DFT results

Formula  Space group  Case  lab value  Functional  Remark  Result
NbReS2Te2  P-6m2, no. 187  -  -  PBE+D3(BJ)  -  density of states within about 0.2 eV of the Fermi energy 1.014 states/eV per atom
W3Pt2Si4  C2/m, no. 12  -  -  DFT-PBEsol  -  density of states within about 0.2 eV of the Fermi energy 0.478 states/eV per atom
VTiO3  Pm-3m, no. 221  4 GPa  -  DFT-r2SCAN  -  density of states within about 0.2 eV of the Fermi energy 0.600 states/eV per atom; spin polarisation of the electronic states near the Fermi level 99.98 %; highest spin moment of any atom 2.748 μ_B
Ag  Fm-3m  -  -  DFT-r2SCAN  doubtful  density of states within about 0.2 eV of the Fermi energy 0.262 states/eV per atom
sudburyite (PdSb)  -  -  -  revTPSS  -  density of states within about 0.2 eV of the Fermi energy 0.454 states/eV per atom
TiPtSiGe  Pmn21, no. 31  +1% [100] uniaxial strain  -  DFT-PBE  doubtful: the average over energy may be far from the value at the Fermi level itself, and can even change the other way  density of states within about 0.2 eV of the Fermi energy 0.412 states/eV per atom
HfSi2C2Sn  P3m1  -  -  PW91+SOC  -  density of states within about 0.2 eV of the Fermi energy 0.362 states/eV per atom
Sc6ZnInC2  P4/mmm, no. 123  in the unit cell of Lu6ZnInC2  -  DFT-PBE  -  density of states within about 0.2 eV of the Fermi energy 0.778 states/eV per atom
Pd3In2PCl  R3m, no. 160  -  -  DFT-PBEsol  -  density of states within about 0.2 eV of the Fermi energy 0.352 states/eV per atom
PdCo5  P-6m2, no. 187  -  -  DFT (LDA)  -  density of states within about 0.2 eV of the Fermi energy 0.948 states/eV per atom; spin polarisation of the electronic states near the Fermi level -62.87 %; highest spin moment of any atom 1.696 μ_B
Ti  Fm-3m  -  Ti (P63/mmc): Young's modulus 105 GPa (293 K); Ti (α (hcp), P63/mmc): shear modulus 45.6 GPa (293 K)  DFT (LDA)  -  density of states within about 0.2 eV of the Fermi energy 1.586 states/eV per atom; mean Fermi velocity ⟨vF⟩ 3.784 10⁵ m/s; Hill shear modulus 35.66 GPa; Young's modulus (Voigt–Reuss–Hill average) 97.59 GPa; C11 147.8 GPa; C12 111.2 GPa
RuCuAl  Fmmm  +2.4% uniaxial strain along [001], other dimensions held  -  DFT-PBEsol  -  density of states within about 0.2 eV of the Fermi energy 0.638 states/eV per atom; strain energy 5.333 meV atom⁻¹; axial stress under uniaxial loading (tensile positive) 5.250 GPa
Hf3TiN4  Pmm2, no. 25  -  -  vdW-DF  doubtful  density of states within about 0.2 eV of the Fermi energy 0.287 states/eV per atom
V3S4Se2  P-3m1  +1.5% uniaxial strain along [11-20]  -  PBE+D3(BJ)  -  density of states within about 0.2 eV of the Fermi energy 0.637 states/eV per atom; spin polarisation of the electronic states near the Fermi level 1.43 %; highest spin moment of any atom 0.480 μ_B; strain energy 1.363 meV atom⁻¹; axial stress under uniaxial loading (tensile positive) 2.064 GPa
Mn2Ge2Se2TeS  Pm, no. 6  -  -  DFT-r2SCAN  not the ground state; doubtful  density of states within about 0.2 eV of the Fermi energy 0.039 states/eV per atom; spin polarisation of the electronic states near the Fermi level 34.13 %
Ni  Fm-3m, no. 225  -  shear modulus 80 GPa, Young's modulus 210 GPa (approximate), C11 250 GPa (single crystal, 298 K, demagnetised)  DFT (LDA)  -  density of states within about 0.2 eV of the Fermi energy 1.607 states/eV per atom; mean Fermi velocity ⟨vF⟩ 2.929 10⁵ m/s; spin polarisation of the electronic states near the Fermi level -78.53 %; Hill shear modulus 114.1 GPa; Young's modulus (Voigt–Reuss–Hill average) 298.0 GPa; C11 349.2 GPa
Ru  Im-3m  -  -  DFT (LDA)  -  density of states within about 0.2 eV of the Fermi energy 1.867 states/eV per atom; mean Fermi velocity ⟨vF⟩ 3.818 10⁵ m/s
Mg  Im-3m  -  -  DFT-PBEsol  -  density of states within about 0.2 eV of the Fermi energy 0.424 states/eV per atom; mean Fermi velocity ⟨vF⟩ 11.30 10⁵ m/s; C11 36.38 GPa; C12 37.67 GPa; C44 32.31 GPa
TaTi3Si4  Pmmm  -1.6% uniaxial strain along [100]  -  DFT (LDA)  -  density of states within about 0.2 eV of the Fermi energy 0.553 states/eV per atom; strain energy 1.746 meV atom⁻¹; axial stress under uniaxial loading (tensile positive) -2.680 GPa
MnFeNi  P3m1, no. 156  -  -  DFT-r2SCAN  -  density of states within about 0.2 eV of the Fermi energy 1.141 states/eV per atom; mean Fermi velocity ⟨vF⟩ 3.027 10⁵ m/s
BaZn2Sn2  P4/nmm, no. 129  (001) plane strained biaxially by +2%  -  DFT-PBEsol  doubtful  density of states within about 0.2 eV of the Fermi energy 0.332 states/eV per atom
δ-TiH2  Fm-3m  -  -  TPSS  -  density of states within about 0.2 eV of the Fermi energy 0.566 states/eV per atom; mean Fermi velocity ⟨vF⟩ 1.956 10⁵ m/s
MnFeCo4Ni2  P3m1, no. 156  (0001) plane strained biaxially by -2%  -  DFT-PBEsol  -  density of states within about 0.2 eV of the Fermi energy 1.169 states/eV per atom; spin polarisation of the electronic states near the Fermi level -24.07 %; highest spin moment of any atom 2.074 μ_B; strain energy 14.44 meV atom⁻¹; mean biaxial stress (tension positive) -11.60 GPa
B32 LiIn  -  -  -  DFT-r2SCAN  -  density of states within about 0.2 eV of the Fermi energy 0.133 states/eV per atom
IrAgCu4  Pm  -  -  DFT-PBE  -  density of states within about 0.2 eV of the Fermi energy 0.550 states/eV per atom
WNbMo2  C2/m, no. 12  in the unit cell of TaNbMo2  -  revTPSS  -  density of states within about 0.2 eV of the Fermi energy 0.440 states/eV per atom; mean Fermi velocity ⟨vF⟩ 7.333 10⁵ m/s
MnFeCo2Ni4  C2/m, no. 12  uniaxial [001] strain of -3.6%, laterally clamped  -  DFT-PBEsol  -  density of states within about 0.2 eV of the Fermi energy 1.066 states/eV per atom; spin polarisation of the electronic states near the Fermi level -5.11 %; highest spin moment of any atom 2.696 μ_B; strain energy 17.77 meV atom⁻¹; axial stress under uniaxial loading (tensile positive) -16.11 GPa
HfZrTi2Si4  Pm, no. 6  -  -  DFT-r2SCAN  -  density of states within about 0.2 eV of the Fermi energy 0.265 states/eV per atom
IrAgCu2  P2/m, no. 10  -  -  DFT-PBE  -  density of states within about 0.2 eV of the Fermi energy 0.755 states/eV per atom; mean Fermi velocity ⟨vF⟩ 3.773 10⁵ m/s
FePtNi6  P4/mmm  -  -  DFT-PBE  -  density of states within about 0.2 eV of the Fermi energy 1.264 states/eV per atom; spin polarisation of the electronic states near the Fermi level -67.02 %; highest spin moment of any atom 2.872 μ_B
PdNiSi2  Pmn21, no. 31  +2.4% [010] uniaxial strain  -  DFT-PBEsol  -  density of states within about 0.2 eV of the Fermi energy 0.273 states/eV per atom; strain energy 3.627 meV atom⁻¹; axial stress under uniaxial loading (tensile positive) 2.690 GPa
Li2AgBi  F-43m  +0.5% uniaxial strain along [001]  -  r2SCAN+D4  -  density of states within about 0.2 eV of the Fermi energy 0.020 states/eV per atom